{"formula": "a free-standing (100) film of 6 cation layers cut from rutile (P42/mnm) TiO2", "case": "2×2 cell, with 3 HF taken up on each face per 54 Å² cell", "xc": "one-shot HSE06 on r²SCAN+rVV10 orbitals and geometries", "remark": "not checked against measurements; these methods wrongly put other TiO2 phases below rutile", "energy relative to the bulk rutile (P42/mnm) phase and free HF at 0 K [meV per cation]": -85.0}